Calculated properties

HgBa2FeO4 in P4/mmm was studied in DFT (PBEsol), where its largest local magnetic moment (spin contribution) equals 2.675 Bohr magnetons.

Cr2O3F in Amm2 was studied in r2SCAN meta-GGA, where its largest local magnetic moment (spin contribution) equals 2.700 Bohr magnetons.

Within DFT (PBE), V6Mn16Rh7 in Fm-3m is found to have a largest local magnetic moment (spin contribution) of 3.100 Bohr magnetons.

Within DFT (PBE), CsRbMnH6 in F-43m (with the lattice vectors of CsKMnH6) is found to have a largest local magnetic moment (spin contribution) of 3.006 Bohr magnetons.

Within PBE+U, CaLa2VO6 in R-3 is found to have a largest local magnetic moment (spin contribution) of 0.970 Bohr magnetons.

TiV2As in I4/mcm was studied in DFT (PBE), where its largest local magnetic moment (spin contribution) equals 0.000 Bohr magnetons.

Eu7Co4InGe12 in P4/m was studied in PBE+U, where its largest local magnetic moment (spin contribution) equals 6.710 Bohr magnetons.

Within r2SCAN meta-GGA, LiTi2Cr6O13 in R-3 is found to have a largest local magnetic moment (spin contribution) of 3.040 Bohr magnetons.

LiMn3Ni2O8 in Imm2 was studied in PBE+U, where its largest local magnetic moment (spin contribution) equals 4.430 Bohr magnetons.

Eu2Cu9Co3As7 in P-6 was studied in PBE+U, where its largest local magnetic moment (spin contribution) equals 6.720 Bohr magnetons.

Within BLYP, Ag2GaVTe4 in I-4 (under uniaxial strain of +3% in the [001] direction, other dimensions fixed) is found to have a largest local magnetic moment (spin contribution) of 2.101 Bohr magnetons, a strain energy of 4.251 meV/atom and a uniaxial stress σ (positive in tension) of 1.332 GPa.

NaEuGa6 in P4/mmm was studied in DFT-LDA, where its largest local magnetic moment (spin contribution) equals 6.609 Bohr magnetons.

Within DFT (PBE), Lu2Ni21B6 in Fm-3m is found to have a largest local magnetic moment (spin contribution) of 0.000 Bohr magnetons.

rhombohedral BiFeO3 was studied in DFT-LDA, where its largest local magnetic moment (spin contribution) equals 3.352 Bohr magnetons. In the lab, it shows an ordered moment of 3.7 μB (perovskite, for Fe, neutron diffraction).

K3Fe2NiF9 in P4/mmm was studied in PBE+U, where its largest local magnetic moment (spin contribution) equals 3.790 Bohr magnetons.

Within SCAN, rutile MnF2 in P42/mnm (+3.6% biaxial strain in the (001) plane, other dimensions held) (remark: not the ground state) is found to have a largest local magnetic moment (spin contribution) of 4.543 Bohr magnetons. Experimentally, unstrained MnF2 (rutile, P42/mnm) has an ordered moment of 5 μB (for Mn).

Within DFT (PBEsol), FeAlF5 in Immm (+1.5% uniaxial strain parallel to [010]) is found to have a largest local magnetic moment (spin contribution) of 3.561 Bohr magnetons, a strain energy of 0.749 meV/atom and a uniaxial stress σ (positive in tension) of 2.049 GPa.

Gd3Ag4Ge in I4/mcm was studied in PBE+U, where its largest local magnetic moment (spin contribution) equals 6.970 Bohr magnetons.

Within r2SCAN meta-GGA, Ba2SrV6O15 in C2 is found to have a largest local magnetic moment (spin contribution) of 0.960 Bohr magnetons.

Within DFT (PBE), Mn2Fe2N in Cmmm is found to have a largest local magnetic moment (spin contribution) of 2.337 Bohr magnetons.

Rb2Li3MnO4 in Ibam was studied in r2SCAN meta-GGA, where its largest local magnetic moment (spin contribution) equals 3.530 Bohr magnetons.

Zr6IrNi6Al16 in Fm-3m was studied in DFT (PBE), where its largest local magnetic moment (spin contribution) equals 0.000 Bohr magnetons.

Within DFT (PBE), Ca2Co2In in C2 is found to have a largest local magnetic moment (spin contribution) of 0.910 Bohr magnetons.

SrNi3Sn4O12 in Im-3 was studied in PBE+U, where its largest local magnetic moment (spin contribution) equals 1.790 Bohr magnetons.

Ca6MnN5 in P63/mcm (spins ferromagnetic) was studied in HSE06 hybrid DFT, where its largest local magnetic moment (spin contribution) equals 2.023 Bohr magnetons.

A sheet of CoO2 (+3.2% uniaxial strain in its plane, at right angles to a shortest lattice vector) was studied in HSE06 hybrid DFT, where its largest local magnetic moment (spin contribution) equals 1.119 Bohr magnetons.

Within PBE+D3(BJ), VWN2Se2 in P4/mmm is found to have a largest local magnetic moment (spin contribution) of 0.926 Bohr magnetons.

Within DFT (PBE), CuInF4 in Cmmm is found to have a largest local magnetic moment (spin contribution) of 0.141 Bohr magnetons.

LiMoP2O8 in P2_1/c (under uniaxial strain of -4.5% in the [100] direction, other dimensions fixed) was studied in DFT (PBE), where its largest local magnetic moment (spin contribution) equals 0.849 Bohr magnetons, its strain energy equals 16.13 meV/atom and its uniaxial stress σ (positive in tension) equals -8.600 GPa.

Within DFT (PBEsol), NaLiFe2F6 in Amm2 (+1% uniaxial strain along [100]) is found to have a largest local magnetic moment (spin contribution) of 3.645 Bohr magnetons, a strain energy of 0.086 meV/atom and a uniaxial stress σ (positive in tension) of 0.684 GPa.

Within HSEsol, Nb4VS8 in P63/mmc is found to have a largest local magnetic moment (spin contribution) of 1.710 Bohr magnetons.

Within r2SCAN+rVV10, Fe2Co4InAl in R-3m (+2.4% biaxial strain in the (0001) plane) is found to have a largest local magnetic moment (spin contribution) of 2.973 Bohr magnetons.